Meep, on r2SCAN with the gap of HSE06 gives As2NiO4 (P42/mbc) a polarization extinction ratio (PER) of the wire grid at 248 nm of 6.7 dB and a transmittance of the wire-grid polariser at a wavelength of 248 nm of 78 %.
Meep, on r2SCAN+U with the gap of HSE06 predicts that ScWO4 (P2/c) has a polarization extinction ratio (PER) of the wire grid at 248 nm of 21.6 dB and a transmittance of the wire-grid polariser at a wavelength of 248 nm of 49 %.
Meep, on r2SCAN predicts that TiWZn (P4/nmm) has a polarization extinction ratio (PER) of the wire grid at 248 nm of 31.9 dB and a transmittance of the wire-grid polariser at a wavelength of 248 nm of 51 %.
Meep, on r2SCAN+U with the gap of HSE06 gives GeVO4 (Cmmm) a polarization extinction ratio (PER) of the wire grid at 248 nm of 31.9 dB and a transmittance of the wire-grid polariser at a wavelength of 248 nm of 45 %.
Meep, on r2SCAN predicts that Bi3CaMg3 (R3c) has a polarization extinction ratio (PER) of the wire grid at 248 nm of 22.5 dB and a transmittance of the wire-grid polariser at a wavelength of 248 nm of 49 %.
Meep, on r2SCAN+U with the gap of HSE06 gives spinel CrFeO4Zn (Imma) a polarization extinction ratio (PER) of the wire grid at 248 nm of 10.2 dB and a transmittance of the wire-grid polariser at a wavelength of 248 nm of 70 %.
Meep, on r2SCAN with the gap of HSE06 gives GdTaO4 (P2/c) a polarization extinction ratio (PER) of the wire grid at 248 nm of 0.2 dB and a transmittance of the wire-grid polariser at a wavelength of 248 nm of 100 %.
Meep, on r2SCAN with the gap of HSE06 predicts that Ga2SiTe (I-42d) has a polarization extinction ratio (PER) of the wire grid at 248 nm of 32.8 dB and a transmittance of the wire-grid polariser at a wavelength of 248 nm of 51 %.
Meep, on r2SCAN predicts that K3Pb4Pt4 (I-43m) has a polarization extinction ratio (PER) of the wire grid at 248 nm of 15.9 dB and a transmittance of the wire-grid polariser at a wavelength of 248 nm of 40 %.
Meep, on r2SCAN+U with the gap of HSE06 predicts that FeUO4 (Pca21) has a polarization extinction ratio (PER) of the wire grid at 248 nm of 21.0 dB and a transmittance of the wire-grid polariser at a wavelength of 248 nm of 52 %.
Meep, on r2SCAN with the gap of HSE06 predicts that spinel ZnGa2O4 (Fd-3m) has a polarization extinction ratio (PER) of the wire grid at 248 nm of 3.1 dB and a transmittance of the wire-grid polariser at a wavelength of 248 nm of 87 %.
Meep, on r2SCAN+rVV10 predicts that CCoTm (P42/mmc) has a polarization extinction ratio (PER) of the wire grid at 248 nm of 17.8 dB and a transmittance of the wire-grid polariser at a wavelength of 248 nm of 44 %.
Meep, on r2SCAN+D4 predicts that Sb4Te2Se (R-3m) has a polarization extinction ratio (PER) of the wire grid at 248 nm of 15.6 dB and a transmittance of the wire-grid polariser at a wavelength of 248 nm of 45 %.
Meep, on r2SCAN+U gives Ca2FeCrO5 (Pnma) (gap: own, wavelength: 248, period: 100, width: 30, height: 150) a polarization extinction ratio (PER) of the wire grid at 248 nm of 12.1 dB and a transmittance of the wire-grid polariser at a wavelength of 248 nm of 61 %.
Meep, on r2SCAN predicts that Ag2Cu3 (P4/nmm) has a polarization extinction ratio (PER) of the wire grid at 248 nm of 16.7 dB and a transmittance of the wire-grid polariser at a wavelength of 248 nm of 41 %.
Meep, on r2SCAN predicts that orthorhombic perovskite O3RuSr has a polarization extinction ratio (PER) of the wire grid at 248 nm of 13.1 dB and a transmittance of the wire-grid polariser at a wavelength of 248 nm of 57 %.
Meep, on r2SCAN gives Ge5Mn12 (R32) a polarization extinction ratio (PER) of the wire grid at 248 nm of 30.6 dB and a transmittance of the wire-grid polariser at a wavelength of 248 nm of 45 %.
Meep, on r2SCAN+U with the gap of HSE06 gives Ni2O8Te3 (C2/c) a polarization extinction ratio (PER) of the wire grid at 248 nm of 10.8 dB and a transmittance of the wire-grid polariser at a wavelength of 248 nm of 68 %.
Meep, on r2SCAN predicts that Ga2MgSc2 (P4/mbm) has a polarization extinction ratio (PER) of the wire grid at 248 nm of 32.1 dB and a transmittance of the wire-grid polariser at a wavelength of 248 nm of 46 %.
Meep, on r2SCAN+rVV10 with the gap of HSE06 predicts that Cd4SSe3 (Pmn21) has a polarization extinction ratio (PER) of the wire grid at 248 nm of 37.8 dB and a transmittance of the wire-grid polariser at a wavelength of 248 nm of 41 %.
Meep, on r2SCAN+U with the gap of HSE06 gives FeGaO6Y2 (P21/c) a polarization extinction ratio (PER) of the wire grid at 248 nm of 10.6 dB and a transmittance of the wire-grid polariser at a wavelength of 248 nm of 68 %.
an index that was given by hand predicts that AlPu2Si2 (P4/mbm) (gap: HSE06, wavelength: 248, period: 100, width: 30, height: 150) (remark: with an index that was given by hand) has a polarization extinction ratio (PER) of the wire grid at 248 nm of 21.8 dB, a transmittance of the wire-grid polariser at a wavelength of 248 nm of 44 %, an optical constant n of the film at a wavelength of 248 nm of 1.53 and a film extinction coefficient at 248 nm of 2.08.
Meep, on r2SCAN predicts that Mg3O6Os (R-3) has a polarization extinction ratio (PER) of the wire grid at 248 nm of 4.5 dB and a transmittance of the wire-grid polariser at a wavelength of 248 nm of 64 %.
Meep, on r2SCAN predicts that HfIrZn (Cmcm) has a polarization extinction ratio (PER) of the wire grid at 248 nm of 33.4 dB and a transmittance of the wire-grid polariser at a wavelength of 248 nm of 45 %.
Meep, on r2SCAN predicts that AlHf3N (Cmcm) has a polarization extinction ratio (PER) of the wire grid at 248 nm of 27.2 dB and a transmittance of the wire-grid polariser at a wavelength of 248 nm of 44 %.
Meep, on r2SCAN predicts that N2TaTi (P4/mmm) has a polarization extinction ratio (PER) of the wire grid at 248 nm of 21.4 dB and a transmittance of the wire-grid polariser at a wavelength of 248 nm of 50 %.
Meep, on r2SCAN gives PtSc3Si3 (Pnma) a polarization extinction ratio (PER) of the wire grid at 248 nm of 33.3 dB and a transmittance of the wire-grid polariser at a wavelength of 248 nm of 45 %.
Meep, on r2SCAN+U with the gap of HSE06 predicts that AsCdCuHO5 (Pnma) has a polarization extinction ratio (PER) of the wire grid at 248 nm of 5.6 dB and a transmittance of the wire-grid polariser at a wavelength of 248 nm of 79 %.
Meep, on r2SCAN gives Zr2AlN (P63/mmc) a polarization extinction ratio (PER) of the wire grid at 248 nm of 29.2 dB and a transmittance of the wire-grid polariser at a wavelength of 248 nm of 44 %.
Meep, on r2SCAN predicts that Rh5TaTi6 (Immm) has a polarization extinction ratio (PER) of the wire grid at 248 nm of 29.7 dB and a transmittance of the wire-grid polariser at a wavelength of 248 nm of 55 %.
Meep, on r2SCAN gives La3O6Zn (Cmc21) a polarization extinction ratio (PER) of the wire grid at 248 nm of 2.4 dB and a transmittance of the wire-grid polariser at a wavelength of 248 nm of 92 %.
Meep, on r2SCAN with the gap of HSE06 gives BaBi2O9Ta2 (Fmm2) a polarization extinction ratio (PER) of the wire grid at 248 nm of 4.4 dB and a transmittance of the wire-grid polariser at a wavelength of 248 nm of 86 %.